Computed values

(101)-oriented α-cristobalite SiO2 with a single-silanol surface concentration of 4.9 × 10¹⁴ cm⁻², N atom (in C12H34HfN4; bonded to H, 2 C and Hf; donating an H bond to O; N-C 1.48 to 1.49 Å, N-Hf 2.41 Å) of reacted Hf(NEtMe)4 (turned into C12H34HfN4 (with H2 from the slab, on O)), surface coverage 0.61 nm⁻²
functional: r²SCAN ΔSCF on r²SCAN+rVV10 geometries
remark: not checked against measurements; other products may be lower
nitrogen 1s core-level shift (CLS) from the N site with 2 C and one Hf as nearest neighbours in an isolated Hf(NEtMe)4 molecule: 2.94 eV
initial-state component of the N 1s XPS chemical shift relative to nitrogen bonded to 2 C and Hf in gaseous tetrakis(ethylmethylamido)hafnium: 2.96 eV
contribution of final-state effects to the N 1s XPS shift relative to nitrogen bonded to 2 C and Hf in gaseous tetrakis(ethylmethylamido)hafnium: -0.02 eV

bare monoclinic HfO2(-111), N atom (in C2H6N; bonded to 2 C, and to Hf of the surface) of the adsorbed product of the step HfCp(NMe2)3 → Hf(C5H5)(NMe2)2* + NMe2*, coverage 0.76 per nm²
functional: PBEsol ΔSCF on r²SCAN+rVV10 geometries
remark: not checked against measurements; the product may have lower forms
N 1s binding energy shift vs. N bound to 2 C and Hf in HfCp(NMe2)3 vapor: -0.85 eV

hexagonal GaN, W_{Ga}, charge +3, atom: N with 1 W at 1.88 Å and 3 Ga at 2.08 Å, 1.9 Å from the defect
functional: r²SCAN ΔSCF
remark: such values missed their lab check; less sure, as charge may have moved towards the hole
ΔEB(N 1s) relative to the perfect crystal: 2.13 eV
ΔEB(N 1s) due to final-state effects (vs. the pristine host): -0.22 eV

TiN(100) (clean surface), N atom (bonded to H, C and N; donating an H bond to N) of intact adsorbed 1,2,4-triazole, surface coverage 0.86 nm⁻²
functional: r²SCAN ΔSCF on r²SCAN+rVV10 geometries
remark: not checked against measurements
core-level N 1s binding-energy shift (relative to N bonded to H, C and N in gaseous triazole, after adding the adsorbate-free surface's work function): -3.10 eV
initial-state part of the N 1s shift (relative to N bonded to H, C and N in gaseous triazole, after adding the adsorbate-free surface's work function): 0.26 eV
final-state (screening) part of the N 1s shift (relative to N bonded to H, C and N in gaseous triazole, after adding the adsorbate-free surface's work function): -3.36 eV

SiO2 with an underlying Si3N4 layer, N atom (bonded to 4 Si at 1.79 to 1.83 Å; 1.8 Å from the defect's centre; 5.6 Å into the amorphous Si3N4 from the interface) at a Si dangling bond (backed by three N) (charge +1; 6.4 Å into the amorphous Si3N4 from the interface) in a stack
functional: HSE06 ΔSCF
remark: atoms' shifts narrowly missed their lab check; one small model of the interface
defect-induced shift in the N 1s binding energy of the same atom: 2.12 eV

clean Ru(0001) surface, N atom (in C6H18N3Si; bonded to 2 C and Si, and to Ru of the surface; one of 2 alike) of reacted SiH(NMe2)3 (split into C6H18N3Si (on Ru) and H (on Ru)), surface coverage 0.99 nm⁻²
functional: RPBE ΔSCF on r²SCAN+rVV10 geometries
remark: not checked against measurements; other products may be lower
chemical shift ΔEb of the N 1s core level, vacuum-referenced by adding the adsorbate-free surface's work function, relative to N bound to 2 C and Si in an isolated HSi(NMe2)3 molecule: 0.22 eV

beta-Si3N4, (Ge_{Si}–B_{Si}) defect complex, charge -1, atom: N with 1 B at 1.58 Å, 1 Si at 1.71 Å and 1 Ge at 1.81 Å, 1.6 Å from the defect
functional: r²SCAN ΔSCF
remark: such values missed their lab check
nitrogen 1s core-electron binding energy minus its value at the same site in the defect-free lattice: -0.93 eV
N 1s core-level shift with respect to the site-averaged pristine bulk value: -1.23 eV
initial-state N 1s binding-energy shift with respect to the corresponding site in the pristine crystal: -0.67 eV
final-state contribution to the N 1s core-level shift relative to the same site in the perfect crystal: -0.26 eV

wurtzite AlN [P63mc, no. 186], (V_{Al}–B_{Al}) defect complex, charge -3, atom: N with 1 B at 1.50 Å and 2 Al at 1.84 to 1.85 Å, 1.5 Å from the defect
functional: r²SCAN ΔSCF
remark: such values missed their lab check
ΔEB(N 1s) relative to the perfect crystal: -2.50 eV
N 1s initial-state CLS vs. defect-free bulk: -2.44 eV
ΔEB(N 1s) due to final-state effects (vs. the pristine host): -0.06 eV

La2O3(0001) (hexagonal phase, clean surface), N atom (in C6H18HfN3; bonded to 2 C and Hf; one of 2 alike) of the adsorbed product of the step Hf(NMe2)4 → Hf(NMe2)3* + NMe2*, surface coverage 0.83 nm⁻²
functional: HSE06 ΔSCF on r²SCAN+rVV10 geometries
remark: not checked against measurements; the product may have lower forms; a little less sure, as it converged slowly
core-level shift (CLS) of N 1s referenced to the N atom with 2 C and one Hf as nearest neighbors in an isolated Hf(NMe2)4 molecule: -1.49 eV

bare Si(100), with buckled dimers (p(2×2)), N atom (bonded to 3 C, and to Si of the surface) of intact adsorbed NMe3, coverage 0.85 per nm²
functional: PBEsol ΔSCF on r²SCAN+rVV10 geometries
remark: not checked against measurements
core-level N 1s binding-energy shift (relative to N bonded to 3 C in gaseous NMe3): 1.47 eV

clean Cu(111) surface, N atom (in C6H16NSi; bonded to 2 C and Si) of reacted SiH3(NiPr2) (split into C6H16NSi (on Cu) and H (on Cu)), surface coverage 1.14 nm⁻²
functional: PBEsol ΔSCF on r²SCAN+rVV10 geometries
remark: not checked against measurements; other products may be lower
ΔBE(N 1s) vs. N bonded to 2 C and Si in SiH3(NiPr2)(g) (adsorbate-free surface work function added): -0.88 eV

RuAl(110) (clean surface), N atom (bonded to 2 C and Si) of intact adsorbed SiH(NMe2)3, surface coverage 1.00 nm⁻²
functional: r²SCAN ΔSCF on r²SCAN+rVV10 geometries
remark: not checked against measurements; at best metastable, as a reacted form is lower; the hole is probably overscreened in this small cell; a charge-transfer final state, so the main line may lie higher
chemical shift ΔEb of the N 1s core level, vacuum-referenced by adding the adsorbate-free surface's work function, relative to N bound to 2 C and Si in an isolated HSi(NMe2)3 molecule: 0.66 eV
final-state (screening) part of the N 1s shift (relative to N bonded to 2 C and Si in gaseous SiH(NMe2)3, after adding the adsorbate-free surface's work function): -1.29 eV

clean Rh(111) surface, N atom (bonded to 3 Rh of the surface) of adsorbed atomic N, surface coverage 1.01 nm⁻²
functional: r²SCAN ΔSCF on r²SCAN+rVV10 geometries
remark: not checked against measurements
shift in N 1s core ionisation energy (binding energy plus adsorbate-free surface work function) relative to nitrogen attached to 3 H in NH3 gas: -3.03 eV
initial-state N 1s binding energy shift (vs. N bound to 3 H in gaseous NH3, work function of the adsorbate-free surface added): 2.93 eV
N 1s binding-energy shift due to final-state effects, relative to nitrogen bonded to 3 hydrogen atoms in gaseous NH3, after adding the work function of the surface without adsorbates: -5.96 eV

non-crystalline InGaZnO4 carrying 6.9 OH per nm² of surface, N atom (bonded to 2 C and Zr; accepting an H bond from O) of intact adsorbed ZrCp(NMe2)3, surface coverage 0.86 nm⁻²
functional: HSE06 ΔSCF on r²SCAN+rVV10 geometries
remark: not checked against measurements; one small patch, and a learned potential made the glass; the surface is metastable, as it has a lower form; at best metastable, as a reacted form is lower
N 1s core-level shift relative to N bonded to 2 C and Zr in gas-phase ZrCp(NMe2)3: 0.04 eV

non-crystalline Al2O3 carrying 7.2 OH per nm² of surface, N atom (bonded to 2 C and Si, and to Al of the surface) of intact adsorbed trimethyl(pyrrolidino)silane, surface coverage 0.90 nm⁻²
functional: HSE06 ΔSCF on r²SCAN+rVV10 geometries
remark: not checked against measurements; one small patch, and a learned potential made the glass; the surface is metastable, as it has a lower form; a bond of the surface opens
core-level N 1s binding-energy shift (relative to N bonded to 2 C and Si in gaseous SiMe3(NC4H8)): 1.47 eV

Si3N4/Al0.25Ga0.75N structure with polar interfaces, N atom (bonded to 3 Si at 1.71 to 1.80 Å; 0.0 Å from the defect's centre; 3.2 Å into the amorphous Si3N4 from the interface at the metal face (0001) of Al0.25Ga0.75N) at an N dangling bond (backed by two Si) (charge -1; 3.2 Å into the amorphous Si3N4 from the interface at the metal face (0001) of Al0.25Ga0.75N) in a stack
functional: PBEsol ΔSCF on HSE06 geometries
remark: atoms' shifts narrowly missed their lab check; one small model of the interface; the defect has rebonded away from its first site; includes this model's interface dipole
ΔBE(N 1s) vs. the interior average of defect-free Al0.25Ga0.75N: -0.72 eV
N 1s initial-state shift with respect to the average binding energy in the interior of the Al0.25Ga0.75N without the defect: -1.44 eV
contribution of final-state effects to the nitrogen 1s XPS peak shift from the mean position inside the Al0.25Ga0.75N without the defect: 0.72 eV

clean W(110) surface, N atom (bonded to 4 W of the surface) of reacted NO (split into N (on W) and O (on W)), surface coverage 0.88 nm⁻²
functional: RPBE ΔSCF on r²SCAN+rVV10 geometries
remark: not checked against measurements; other products may be lower
shift in N 1s core ionisation energy (binding energy plus adsorbate-free surface work function) relative to nitrogen attached to 3 H in NH3 gas: -4.10 eV

c-BN, (V_{N}–Si_{B}) defect complex, charge +2, atom: N with 3 B at 1.56 to 1.59 Å and 1 Si at 1.74 Å, 1.7 Å from the defect
functional: r²SCAN ΔSCF
remark: such values missed their lab check
ΔEB(N 1s) relative to the perfect crystal: 1.25 eV
N 1s initial-state CLS vs. defect-free bulk: 1.36 eV
ΔEB(N 1s) due to final-state effects (vs. the pristine host): -0.11 eV

clean CoSi2(111) with the surface stacking sequence Si/Co/Si, N atom (bonded to 3 C, and to Si of the surface) of intact adsorbed NMe3, surface coverage 0.91 nm⁻²
functional: r²SCAN ΔSCF on r²SCAN+rVV10 geometries
remark: not checked against measurements
core-level N 1s binding-energy shift (relative to N bonded to 3 C in gaseous NMe3, after adding the adsorbate-free surface's work function): 1.14 eV
initial-state part of the N 1s shift (relative to N bonded to 3 C in gaseous NMe3, after adding the adsorbate-free surface's work function): 3.93 eV
final-state (screening) part of the N 1s shift (relative to N bonded to 3 C in gaseous NMe3, after adding the adsorbate-free surface's work function): -2.79 eV

hydroxylated monoclinic ZrO2(-111), with 4.5 bridging OH per nm², N atom (in C6H18N3Zr; bonded to 2 C and Zr, and to Zr of the surface; one of 2 alike) of the adsorbed product of the step O-H* + Zr(NMe2)4 → O-Zr(NMe2)3* + HNMe2, coverage 0.75 per nm²
functional: r²SCAN ΔSCF on r²SCAN+rVV10 geometries
remark: not checked against measurements; the product may have lower forms
change in N 1s binding energy from that of N bonded to 2 C and Zr in tetrakis(dimethylamino)zirconium vapour: -0.24 eV
N 1s initial-state CLS (vs. N bonded to 2 C and Zr in gas-phase TDMAZr): 0.79 eV
final-state (screening) part of the N 1s shift (relative to N bonded to 2 C and Zr in gaseous Zr(NMe2)4): -1.03 eV

Al0.25Ga0.75N grown pseudomorphically on GaN(0001), N atom (bonded to 1 H at 1.00 Å, 1 Al at 1.91 Å and 2 Ga at 1.97 Å; bonded to the added H; 3.9 Å into the Al0.25Ga0.75N from the interface at the N face (000-1) of GaN) at interstitial H (charge +1; 4.9 Å into the Al0.25Ga0.75N from the interface at the N face (000-1) of GaN) in a stack
functional: PBEsol ΔSCF on HSE06 geometries
remark: atoms' shifts narrowly missed their lab check; one small model of the interface; the alloy is an ordered stand-in
defect-induced shift in the N 1s binding energy of the same atom: 1.13 eV
initial-state contribution to the N 1s core-level shift relative to the same atom without the defect: 0.73 eV
final-state component of the N 1s CLS vs. the same atom in the defect-free cell: 0.40 eV

NiAl(110) (clean surface), N atom (bonded to 3 C and Al) of intact adsorbed AlH3(NMe3), surface coverage 1.08 nm⁻²
functional: r²SCAN ΔSCF on r²SCAN+rVV10 geometries
remark: not checked against measurements; the hole is probably overscreened in this small cell
core-level N 1s binding-energy shift (relative to N bonded to 3 C and Al in gaseous AlH3(NMe3), after adding the adsorbate-free surface's work function): -0.25 eV
final-state (screening) part of the N 1s shift (relative to N bonded to 3 C and Al in gaseous AlH3(NMe3), after adding the adsorbate-free surface's work function): -1.74 eV

pristine (10-10)-oriented slab of wurtzite-phase ZnO, N atom (in C2H6N; bonded to 2 C, and to 2 Zn of the surface) of the adsorbed product of the step SiMe3(NMe2) → SiMe3* + NMe2*, surface coverage 0.75 nm⁻²
functional: r²SCAN ΔSCF on r²SCAN+rVV10 geometries
remark: not checked against measurements; the product may have lower forms
ΔBE(N 1s) vs. N bonded to 2 C and 1 Si in Me3SiNMe2(g): -0.66 eV
initial-state component of the N 1s chemical shift with respect to N with one Si and 2 C neighbours in N,N-dimethyltrimethylsilylamine vapour: 1.23 eV
relaxation contribution to the N 1s XPS chemical shift (referenced to N with 2 C and one Si as bonded neighbors in TMSDMA vapor): -1.89 eV

Si4O5N2 on (001) silicon, N atom (bonded to 3 Si at 1.70 to 1.72 Å; 4.7 Å from the defect's centre; 3.7 Å into the amorphous Si4O5N2 from the interface) at interstitial H (charge -1; 4.2 Å into the amorphous Si4O5N2 from the interface) in a stack
functional: PBEsol ΔSCF on HSE06 geometries
remark: atoms' shifts narrowly missed their lab check; one small model of the interface
defect-induced shift in the N 1s binding energy of the same atom: -0.32 eV
initial-state contribution to the N 1s core-level shift relative to the same atom without the defect: -0.30 eV
final-state component of the N 1s CLS vs. the same atom in the defect-free cell: -0.02 eV